Task: estimate the rev-vdW-DF2 result for RhAl(110) (Al/Rh termination) with a cyclopentadienyl adlayer (1.77 nm² cell) (remark: a forced packing, past saturation).
Answer: WF at 4.5 per nm² 4.46 eV and average Bader charge per adsorbate at a coverage of 4.5 nm⁻² -0.44 e